r2SCAN run on W on the Al site at the Σ5 (310)[001] symmetric tilt grain boundary of L1_2 Al3Sc, 1.89 solute atoms/nm² finished: min. W-Al interatomic distance, d_min = 2.60 angstrom, min. W-Sc interatomic distance, d_min = 3.06 angstrom, grain boundary expansion relative to the clean boundary, measured along the boundary normal = 0.01 angstrom